Computed values

Crystal  Space group  Method  Reflectance (450 nm) [%]  Reflectance (550 nm) [%]  Reflectance (633 nm) [%]  Reflectance (650 nm) [%]
Fe3Cu  Cmmm  r²SCAN  50  55  59  59
Ni2HfAl  P63/mmc  r²SCAN  45  41  41  42
SrAg6Ga4  P-6m2  r²SCAN  65  71  75  76
Y3SnS2  Immm  r²SCAN  37  34  34  34
ThPd  Pnma  r²SCAN  43  59  63  63
Sr3Mg4  I4/mmm  r²SCAN  73  69  71  70
MgNi2Zn  Fm-3m  r²SCAN  37  58  63  63
CaScMg6  P-6m2  r²SCAN  66  65  65  66
Sr2Pt4AgGa3  P-4m2  r²SCAN  48  56  60  61
Pt6ZnGa  P4/mmm  r²SCAN  64  62  58  57
Ba2MgIn4Sn3  P-4m2  r²SCAN  61  58  60  60
Y6CN2S2  C2/m  r²SCAN  22  30  33  32
ZrTa2  P63/mmc  r²SCAN  61  59  59  59
Ba2Pd6AgSb  C2/m  r²SCAN  51  53  52  52
HfRuGa2  P21/m  r²SCAN  48  50  50  52
La4Pd3Cu  Pmm2  r²SCAN  40  49  52  52